At the r²SCAN level, Ta3Al2C in P4132 shows an elongation of the equilibrium morphology of 1, a Wulff shape flatness of 1, an area-weighted mean surface energy from the Wulff construction of 2.59 J/m2, a formation energy of a 5 nm nanoparticle of -0.239 eV atom⁻¹ and a sphericity (Wulff construction) of 0.98.
According to r²SCAN, the (221) facet of Fe5Ga3 in Cmmm has a surface energy σ of 1.52 J/m2.